Computed values

We ran a collision-limit estimate on ωB97M-V//PBE0-D3(BJ) on the gas-phase reaction BCl3(NH3) → BCl3 + NH3 (remark: not checked against measurements) and found that its log10(k∞,max/s⁻¹) at 200 °C is 6.8, its log10(k∞,max/s⁻¹) at 300 °C is 8.7 and its log10(k∞,max/s⁻¹) at 400 °C is 10.0.

We ran LAK + Landauer transport on Σ5 (210)[001] symmetric tilt grain boundary of Cu3Au-type Al3Sc with substitutional Cl on Sc sites (solute coverage 0.89 atoms/nm²) (remark: the same calculation in r2SCAN missed its lab check on pure metals' clean boundaries) and found that its impurity-induced excess boundary resistance (resistance × area) is 0.71 fΩ m², its Sharvin-corrected specific resistance is 2.28 fΩ m², its mean electron reflection probability is 56.7 % and its Landauer–Büttiker conductance per unit area is 0.2485 ×10¹⁵ S/m².